Computed values

Q: What does r2SCAN give for a Cr atom occupying a Mo lattice site (CrMo) in cubic perovskite MoBaO₃ (substituted fraction x = 1/8) (remark: doubtful: the cells may be in different spin or electronic states, so their differences needn't come from the stated change)?
A: The unit-cell parameter a is 4.038 Å, the avg. dopant–NN distance (6 neighbors) is 2.025 Å and the volumetric strain based on volume per atom is 0.026 %.